Calculated properties

1. cubic Sc2O3, hydrogen-magnesium pair (H_i–Mg_Sc), charge 0, C1 symmetry: HSE06 at r2SCAN's lattice bond length H-O (at the defect) 1.005 Å, distance H···O (to the nearest acceptor that the defect's H faces) 1.607 Å, bond length Mg-H (at the defect) 2.030 Å
2. romarchite (SnO), hydrogen-vacancy pair (H_i–v_Sn), charge -1, C1 but nearly Cs symmetry: r²SCAN bond length H-O (at the defect) 0.972 Å, distance H···O (to the nearest acceptor that the defect's H faces) 2.349 Å, net spin moment 0 μB